Calculated properties

Q: What does HSE06-D3(BJ)//r2SCAN+rVV10 give for the etch step F2(g) → 2 F (near the surface, with no covalent bond to it), with none of the surface's bonds parted, where F isn't free, but shares its unpaired electron with O, 2.0 Å away (the first reaction of F2 near the Si-O back bond of (*O)SiF3; once the site has reacted with 2 HF) on α-cristobalite SiO2(101) with 4.9 F per nm² (1.63 nm² cell) (remark: not checked against measurements)?
A: The energy of adsorption before the reaction step (negative if bound) is -0.03 eV and the reaction energy from the separated reactants to the product is 1.06 eV.

Task: estimate the RPBE//r2SCAN+rVV10 result for the reaction SiH2Cl2(g) → SiHCl2* + H* (dissociative adsorption) at neighbouring atoms of two dimers in one row (bare Si and bare Si) on clean Si(001)-(2×1) surface (2.36 nm² slab cell) (remark: not checked against measurements).
Answer: energy of adsorption before reaction, with negative values for bound states 0.24 eV

Q: What does r2SCAN+rVV10 give for the reaction SiH2Cl2(g) → SiHCl2* + H* (dissociative adsorption; SiHCl2 goes to the Ge atom and H to the Si atom) at two neighbouring rebonded atoms at a step's foot (bare Si and bare Ge) on otherwise H-covered Si(001)-2×1 with rebonded SB steps (4.73 nm² cell) (remark: not checked against measurements)?
A: The energy of adsorption before reaction, with negative values for bound states is -0.37 eV and the reaction energy relative to the separated reactants is -2.46 eV.